With GW (G₀W₀@PBE), we obtain for orthorhombic ordered W0.75Mo0.25Se2 (space group Pmm2) a computed Eg of 1.12 eV.
With PBE, we obtain for ZrO2 (space group P42/nmc) (+3% biaxial strain in the (110) plane) a cell parameter a of 3.655 Å, a c of 5.439 Å, a mass density of 5.637 g/cm^3, an avg. NN distance rNN of 2.077 Å, a minimum distance from Zr to its nearest neighbors of 2.077 Å and a longest Zr bond length in the first coordination shell of 2.077 Å. Experimentally, unstrained ZrO2 (tetragonal, P42/nmc) has a = 5.11 Å (face-centred fluorite-type cell) and a density of 5.86 g/cm³.
Calculations on cubic TiVF6Cl2 (space group Fm-3m) with PBE (remark: doubtful) yield a density of states within about 0.2 eV of the Fermi energy of 1.216 states/eV per atom and a spin polarization ratio near the Fermi energy of 99.72 %.
Calculations on TiMoN2 (space group P-3m1) with PBEsol (remark: doubtful) yield a density of states within about 0.2 eV of the Fermi energy of 0.261 states/eV per atom.
Calculations on L12 LaSn3 (space group Pm-3m) with PBE yield a lowest q = 0 optical phonon frequency ν_opt (minus sign if imaginary) of 52.44 cm-1.
With WC, we obtain for hexagonal titanium rhenium sulfide (Ti3ReS8) (space group P-6m2) (using the Mo3ReS8 cell parameters) a magnetization M of 0.00 μ_B/atom.
With AM05, we obtain for orthorhombic scandium indium nitride (Sc6InN7) (space group Immm) a me* of 0.25 m_0.
Calculations on Na3AsSe3 (space group P213) with PBEsol yield a V/N of 24.4 Å3/atom.
Calculations on monoclinic ordered Mg0.5Zn0.5O (space group C2/m) with PBEsol yield a V/N of 9.5 Å3/atom.
With MACE-MPA-0 (machine-learned potential), we obtain for tetragonal Co2PtNi9 intermetallic (space group P4/mmm) a V/N of 11.4 Å3/atom.
Calculations on rhombohedral cobalt nickel silicide (CoNiSi4) (space group R-3m) (biaxially strained by +3% in the (10-10) plane) with GFN1-xTB (tight binding) yield a V/N of 14.6 Å3/atom.
Calculations on cubic tin oxide (SnO2) (space group Fd-3m) with WC (remark: doubtful: it includes the strain energy of another functional's geometry) yield a formation enthalpy of -1.23 eV/atom. As measured, SnO2 (tetragonal, P42/mnm) has a formation enthalpy of -580.7 kJ/mol, or -2.006 eV/atom (298 K).